Computed values

transition-state theory on r²SCAN+rVV10 run on Ge(111), with one H on each top Ge atom, etch step (*Ge)3GeBr + H2O(g) → (*Ge)2GeBr(OH) + *GeH (H2O breaking the Ge-Ge back bond), 1.25 nm² cell (remark: this method missed its lab check on barriers) finished: log10 of the rate per vacant site in s⁻¹ for barrier crossing from the gas phase, 1 Torr and 25 °C = -30.6, log10 of the rate per vacant site in s⁻¹ for barrier crossing from the gas phase, 1 Torr and 250 °C = -16.4, log10 of the rate per vacant site in s⁻¹ for barrier crossing from the gas phase, 1 Torr and 600 °C = -8.8, log10 k_ads→TS (s⁻¹) at 25 °C, adsorbed state as reactant = -24.8, log10 k_ads→TS (s⁻¹) at 250 °C, adsorbed state as reactant = -9.6
transition-state theory on ωB97M-V//r²SCAN+rVV10 run on amorphous SiO2 (4.1 F nm⁻²), ligand transfer F* + SiHCl(CH3)2 → H* + SiFCl(CH3)2, which hands H to a top Si atom (originally bonded to 3 O and 1 F), surface area of 1.45 nm² per cell (remark: r2SCAN+rVV10 missed its lab check on barriers; one patch of a glass that a learned potential made; the surface is metastable, as it has a lower form) finished: log10 of the rate per vacant site in s⁻¹ for barrier crossing from the gas phase, 1 Torr and 150 °C = -17.2, log10 of the rate per vacant site in s⁻¹ for barrier crossing from the gas phase, 1 Torr and 250 °C = -13.8, log10 of the rate per vacant site in s⁻¹ for barrier crossing from the gas phase, 1 Torr and 350 °C = -11.5, log10 k_ads→TS (s⁻¹) at 150 °C, adsorbed state as reactant = -10.9, log10 k_ads→TS (s⁻¹) at 250 °C, adsorbed state as reactant = -6.5, log10 k_ads→TS (s⁻¹) at 350 °C, adsorbed state as reactant = -3.6